First-principles data

[r2SCAN] AgCs2F6Tl [Fm-3m]: calculated band gap = 1.17 eV
[HSE06] AlLuO3 [Imma]: calculated band gap = 6.29 eV